Simulation summary

## (1 1 0) gallium phosphide surface, film 3.9 angstroms in thickness
DFT (r2SCAN) results
ionization energy: 5.89 eV
expt.: ionisation energy 5.98 eV (single crystal, (110) face, 1x1 surface)

## tungsten molybdenum telluride (WMoTe₄) (Pmma), atomically thin sheet, 3-layer stack
rVV10 results
ionization energy: 4.86 eV

## indium aluminum nitride (InAlN₂), slab cut parallel to the (010) plane, roughly 12 angstroms thick, using the ordered phase's crystallographic axes, outermost indium atoms replaced by gallium
DFT (r2SCAN) results
electron affinity: 4.02 eV

## Zr-Ti-Ga compound ZrTi₂Ga₄ (I4/mmm), V_Ti⁰ defect, 28-atom cell, μ_i = μ_i(pure element)
DFT (r2SCAN) results
ΔE_f: 2.18 eV

## (1 0 0) In₃AsSb₂ surface (I4̄m2), film 6.8 angstroms in thickness
PET-OMat-S (machine-learned potential) results
surface energy σ: 0.39 J m-2

## zirconium tantalum carbide (ZrTaC₂) (P4/mmm), (1 1 0) face, film 9.2 angstroms in thickness
DFT (PBEsol) results
remark: doubtful: it includes the strain energy of another functional's geometry
surface energy σ: 1.78 J m-2

## strontium copper oxide (SrCu₂O₃) (Cmmm)
SevenNet-0 (machine-learned potential) results
formation energy: -1.36 eV/atom

## CdTiPAs (R3m), As_P⁰ defect, biaxial ε_∥ = +1%, (0001) plane in the ordered lattice's basis, cell size 32 atoms
DFT (PBEsol) results
mean radial displacement of the defect's first coordination shell (positive outward): 0.081 angstrom
largest displacement magnitude among host-lattice atoms: 0.102 angstrom

## Fe-Mn-Pt-Ni compound Fe₂MnPtNi₄ (Pmm2)
DFT (PBEsol) results
D(E) averaged from about 0.4 eV below to about 0.4 eV above E_F: 1.049 states/eV per atom
spin polarisation of the electronic states near the Fermi level: -26.44 %
max. atomic spin moment m_s: 3.045 μ_B

## hexagonal lanthana (P3̄m1)
DFT (PBE) results
lattice constant a: 3.938 angstrom
c lattice constant: 6.182 angstrom
calculated density: 6.517 g/cc
average distance from each atom to its closest neighbor: 2.443 angstrom
minimum distance between any two atoms: 2.368 angstrom
expt.: a = 3.938, c = 6.136 Å (hexagonal, precipitate in Ti alloy), density 6500 kg/m³

## CuGaS2 (R-3m), Hg substituting for Ga, 1 in 7
DFT (PBEsol) results
ΔE_sub: 1.50 eV

## lanthanum yttrium niobium oxide (LaYNb₂O₈) (C2), P_O defect (site 2 of 4), 12.5% P substitution
vdW-DF results
remark: doubtful
calculated widest DOS gap near the Fermi level E_F: 0.807 eV

## chalcopyrite cadmium germanium phosphide (I4̄2d)
PET-MAD-S 1.6 (machine-learned potential) results
formation energy: -0.17 eV/atom
expt.: formation enthalpy -97.2 kJ/mol

## CaSn3Se4 (Pm-3m)
MACE-MPA-0+D3(BJ) (machine-learned potential) results
cell volume per atom: 26.4 Å3/atom

## (0 1 0) orthorhombic vanadium(V) oxide surface (Pmmn), film 17.3 angstroms in thickness
DFT (r2SCAN) results
ionization energy: 6.92 eV

## PbSnSSe (R3m), (11-20) surface, 4.2 Å film
DFT-LDA results
electron affinity: 3.51 eV

## corundum-type In2O3 (R-3c), (0001) surface, 7.4 Å film
DFT (PBEsol) results
electron affinity: 5.19 eV
expt.: In2O3 (Ia-3): electron affinity 4.5 eV

## V-Mn-Co compound V₂MnCo (P4/mmm), (1 1 0) face, film 4.0 angstroms in thickness
DFT (PBEsol) results
workfunction: 4.70 eV

## MgCdZn6O8 (Pm)
SevenNet-0 (machine-learned potential) results
K_0: 125 GPa

## cadmium mercury selenide (CdHgSe₂) (P3m1)
PET-OMat-S (machine-learned potential) results
formation energy: -0.41 eV/atom

## lutetium yttrium nitride (Lu₂YN₃) (Immm), (0 1 0) face, film 7.2 angstroms in thickness
DFT (r2SCAN) results
electron affinity: 2.66 eV

## Rh-Al compound RhAl₃ (Pm3̄m), (1 1 1) face, film 13.3 angstroms in thickness
DFT (PBEsol) results
D(E) averaged from about 0.2 eV below to about 0.2 eV above E_F: 0.288 states/eV per atom

## niobium tungsten molybdenum sulfide (Nb₂WMoS₈) (P3m1), Ta_Nb defect (site 1 of 2), 16.7% Ta substitution
PBE+D3(BJ) results
lattice constant a: 3.225 angstrom
doped-site bond distance d_avg, averaged over the 6 nearest neighbours: 2.448 angstrom
per-atom volume change ΔV/V_0: 0.103 %

## chalcopyrite cadmium silicon arsenide (I4̄2d)
SevenNet-0 (machine-learned potential) results
G_H: 17.42 GPa
isotropic Young's modulus in the Voigt–Reuss–Hill (VRH) scheme: 47.50 GPa
elastic stiffness constant C11: 79.14 GPa
elastic stiffness constant C12: 53.04 GPa
elastic stiffness constant C13: 48.53 GPa
elastic stiffness constant C33: 66.94 GPa